Nb<sub>3</sub>W<sub>2</sub>Al (P4/mmm, tetragonal), on the lattice of V3W2Al; r2SCAN; resistivity at 300 K 18.0 μΩ cm
Ca<sub>3</sub>Si<sub>5</sub> (P-62m, hexagonal); r2SCAN; resistivity at 300 K 72.0 μΩ cm
MgZnGe (F-43m, cubic); PBEsol (remark: doubtful: two programs disagree under PBEsol); resistivity at 300 K 17.5 μΩ cm
HfAgZn (P-6m2, hexagonal); PBEsol; resistivity at 300 K 27.4 μΩ cm
Ru<sub>2</sub>IrNi<sub>2</sub>Al<sub>5</sub> (P4mm, tetragonal), +3% uniaxial strain along [100]; PBEsol; resistivity at 300 K 13.3 μΩ cm
W<sub>7</sub>Ge (Pm-3, cubic); r2SCAN; resistivity at 300 K 28.8 μΩ cm
Sr2CuSn3 (Cm); PBEsol; resistivity at 300 K 96.7 μΩ cm
LaInGe (C2/m); r2SCAN; resistivity at 300 K 69.8 μΩ cm
TiTa2W3 (Cmm2); r2SCAN (remark: doubtful); resistivity at 300 K 31.2 μΩ cm
Al<sub>3</sub>Sn (Pm-3m, cubic); PBEsol; resistivity at 300 K 7.7 μΩ cm
Zn<sub>3</sub>Ag (P-6m2, hexagonal); r2SCAN; resistivity at 300 K 6.7 μΩ cm
Ti<sub>3</sub>VC<sub>2</sub>As<sub>2</sub> (P3m1, trigonal), on the lattice of Ti3VC2Sb2; r2SCAN; resistivity at 300 K 61.3 μΩ cm
Y<sub>4</sub>CS<sub>2</sub> (Cmmm, orthorhombic); PBEsol; resistivity at 300 K 30.5 μΩ cm
Pd<sub>5</sub>SnAs (P4/mmm, tetragonal); PBEsol; resistivity at 300 K 18.8 μΩ cm
Zn<sub>2</sub>LaSi<sub>2</sub> (P4/mmm, tetragonal); PBEsol; resistivity at 300 K 14.7 μΩ cm
LaLu2NO2 (P-3m1); r2SCAN; resistivity at 300 K 16.7 μΩ cm
ZrNi<sub>4</sub>Ag (F-43m, cubic), +1.2% biaxial strain in the (001) plane; PBEsol; resistivity at 300 K 13.8 μΩ cm
MgZrCuAg (F-43m), on the lattice of MgZrAuAg; r2SCAN; resistivity at 300 K 23.3 μΩ cm
NbVRuC (P-3m1, trigonal); r2SCAN; resistivity at 300 K 59.6 μΩ cm
half-Heusler CdCuSb; r2SCAN; resistivity at 300 K 15.4 μΩ cm
NbRu2 (P63/mmc), on the lattice of MoRu2; PBEsol; resistivity at 300 K 24.4 μΩ cm
W<sub>2</sub>Ti<sub>2</sub>Ge<sub>3</sub>Si<sub>5</sub> (P4mm, tetragonal); r2SCAN; resistivity at 300 K 19.7 μΩ cm
HfPdGa<sub>2</sub> (P4/mmm, tetragonal); PBEsol; resistivity at 300 K 19.7 μΩ cm
CaAu<sub>2</sub>Al (P6<sub>3</sub>/mmc, hexagonal); PBEsol; resistivity at 300 K 13.6 μΩ cm
Pt<sub>2</sub>Sn (I4/mmm, tetragonal); r2SCAN; resistivity at 300 K 4.6 μΩ cm
Cu2Ni (Cmcm); r2SCAN; resistivity at 300 K 2.6 μΩ cm
NbNi<sub>2</sub>Si<sub>2</sub> (I4/mmm, tetragonal); r2SCAN; resistivity at 300 K 27.6 μΩ cm
AgSn<sub>2</sub> (C2/m, monoclinic); PBEsol; resistivity at 300 K 18.6 μΩ cm
Nb<sub>2</sub>IrCu (P4/mmm, tetragonal), on the lattice of Nb2IrPd; r2SCAN (remark: doubtful); resistivity at 300 K 32.6 μΩ cm
Ba<sub>2</sub>TiTaO<sub>6</sub> (P4/mmm, tetragonal); PBEsol; resistivity at 300 K 16.0 μΩ cm
ZrRuCuZn (Pmmm); r2SCAN; resistivity at 300 K 30.8 μΩ cm
ZrTiSb (P4/nmm, tetragonal); PBEsol; resistivity at 300 K 24.2 μΩ cm